clean W(110) surface, reaction Hf(NMe2)4 → Hf(NMe2)3* + NMe2* (Hf(NMe2)4 = tetrakis(dimethylamido)hafnium) at a full inhibitor layer of CF3C2H4SH (bound by CF3C2H4SH → C3H4SF3* + ½ H2; 6.1 per nm²), less one molecule per cell,, surface cell area 1.48 nm², p = 10 Pa | transition-state theory on rev-vdW-DF2//r2SCAN+rVV10 (remark: not checked against measurements; a surface atom is drawn up, over an unknown barrier; from a constrained structure, not a true saddle; the final products' energy is unknown; the reference layer relaxed to a lower form; with estimated vibrations) | base-10 logarithm of the per-site net rate in s⁻¹ at 150 °C, assuming no competing reactions: -65.1 | base-10 logarithm of the per-site net rate in s⁻¹ at 250 °C, assuming no competing reactions: -54.0 | base-10 logarithm of the per-site net rate in s⁻¹ at 350 °C, assuming no competing reactions: -46.4